First-principles data

| Crystal | Symmetry | Method | Result |
|---|---|---|---|
| Cr2ZrO8 | Pmn21 | r²SCAN | C11 101 GPa; C12 19.1 GPa; C13 28.7 GPa; C22 22.2 GPa; C23 29.0 GPa; C33 55.8 GPa |
| LuTa3O9 | P21/m | r²SCAN | C11 266 GPa; C12 55.3 GPa; C13 124 GPa; C22 416 GPa; C23 34.2 GPa; C33 284 GPa |
| Sc2Mo3O12 | Pbcn | r²SCAN | C11 48.7 GPa; C12 5.8 GPa; C13 0.4 GPa; C22 92.7 GPa; C23 43.1 GPa; C33 87.5 GPa |
| Mn2CoAl3 | P4/mmm | r²SCAN | C11 219 GPa; C12 24.6 GPa; C13 68.5 GPa; C33 148 GPa; C44 130 GPa; C66 110 GPa |
| C8H6ClN3O2S4 | P-1 | r²SCAN+rVV10 | C11 14.4 GPa; C12 13.0 GPa; C13 7.5 GPa; C22 22.5 GPa; C23 11.6 GPa; C33 23.9 GPa |
| Ba6IrAg2 | P21/c | r²SCAN | C46 -0.2 GPa |
| BaEu2NiO5 | Immm | r²SCAN+U | C44 43.6 GPa; C55 86.1 GPa; C66 43.7 GPa |
| Pd5Te6 | C2/m | r²SCAN | C44 28.9 GPa; C55 32.2 GPa; C66 21.2 GPa; C15 -15.8 GPa; C25 20.0 GPa; C35 1.3 GPa |
| Rh4Sn3P | Pm | r²SCAN | C11 246 GPa; C12 131 GPa; C13 113 GPa; C22 136 GPa; C23 117 GPa; C33 177 GPa |
| Sc5As4S | Immm | r²SCAN | C11 176 GPa; C12 35.1 GPa; C13 69.4 GPa; C22 216 GPa; C23 34.5 GPa; C33 176 GPa |
| CaY2CuAu2In3 | Amm2 | r²SCAN | C44 43.4 GPa; C55 58.6 GPa; C66 55.5 GPa |
| Zn3GaRhO6 | R3m | r²SCAN | C11 278 GPa; C12 160 GPa; C13 125 GPa; C33 281 GPa; C44 43.4 GPa; C14 -2.5 GPa |